DD-RSH-CAM predicts that an Y-on-Sn antisite in SnYF7 (#14) (remark: further charges may be stable) has a charge-state transition level (0/1-) referenced to the VBM of 4.46 eV and a charge-state transition level (0/1-) under the CBM of 7.55 eV.